According to r2SCAN, Fe3Sn2Ge (space group P6/mmm) has a L* value of 78, an a* coordinate in CIELAB color space of -2, a b* (CIELAB color) of 4 and a CIELAB chroma of 5.
At the r2SCAN level, ZnVAsO6 (space group P-31c) shows an E_hull of 81 meV atom⁻¹, an E_coh per atom of 4.69 eV/atom and a theoretical density of 5.27 g/cm^3.
According to HSE06, KVAsI6 (space group P312) has a computed band gap E_g of 2.54 eV.
At the r²SCAN+rVV10 level, C8H10Mn3N8O10 (space group P2_1/c) shows a bulk/shear modulus ratio of 1.98, a longitudinal sound velocity of 4.89 km s⁻¹, a v_t of 2.69 km s⁻¹, an average sound speed v_avg of 2.99 km s⁻¹, a Debye temperature θ_D of 415 K and a κ_L,min of 1.2 W/m-K.
At the r²SCAN+rVV10 level, C22H18F4I2N2S2 (space group P-1) shows a H–N nearest-neighbor distance of 1.01 Å, a C–H nearest-neighbor distance of 1.08 Å, a C–N nearest-neighbor distance of 1.32 Å, a C–F nearest-neighbor distance of 1.34 Å, a shortest C–C bond length of 1.38 Å and a C–S nearest-neighbor distance of 1.68 Å.
According to r2SCAN, NbV4Sn (space group F-43m) has a bulk modulus B of 170 GPa.
At the r2SCAN level, Na2SrZrF8 (space group I-4) shows a volume of 14.0 Å³ per atom.
At the r²SCAN+rVV10 level, C22H36CoN6O12 (space group P-1) shows an on-site magnetic moment m_Co of 2.59 μB.
At the r2SCAN level, Ag5Ga4 (space group I4/mmm) shows an orbital-resolved DOS at E_F for Ag 4d (eV⁻¹ per Ag atom) of 0.049, an orbital-resolved DOS at E_F for Ga 4s (eV⁻¹ per Ga atom) of 0.14 and an orbital-resolved DOS at E_F for Ga 4p (eV⁻¹ per Ga atom) of 0.33.
According to r2SCAN, Mg6RhBi2 (space group P-62m) has a computed band gap E_g of 0.00 eV.
According to r2SCAN, the 193Ir Mössbauer spectrum of Y2IrGa (space group P4/mmm) has an Ir Mössbauer shift δ (w.r.t. Ir metal) of 1.29 mm/s.
According to r²SCAN shifted to the HSE06 gap, BaSrCd2F8 (space group I-4) has a refractive index n (λ → ∞) of 1.53, an ion-clamped dielectric constant of 2.33, a n(589 nm) of 1.54, a birefringence in the long-wavelength limit of 0.001, a birefringence Δn at 589 nm of 0.001 and an Abbe no. of 78.
At the r2SCAN level, ScGa2Sn (space group P4/mmm) shows a worst-axis resistivity scaling figure of merit ρ_0 × λ of 9.77 ×10⁻¹⁶ Ω m².
According to r²SCAN+rVV10, C19H30I2N5Rh (space group P1) has a mean atoms-in-molecules (AIM) charge on N of -1.34 e, a mean atoms-in-molecules (AIM) charge on H of 0.04 e, a mean atoms-in-molecules (AIM) charge on Rh of 0.73 e, a mean atoms-in-molecules (AIM) charge on C of 0.30 e and a mean atoms-in-molecules (AIM) charge on I of -0.54 e.
According to r2SCAN, Ca2Ni4GeSi (space group P-3m1) has a worst-axis resistivity scaling figure of merit ρ_0 × λ of 37.0 ×10⁻¹⁶ Ω m².
According to r2SCAN, Ge2ON2 (space group Cmc2_1) has an effective mass of electrons of 0.32 m_e.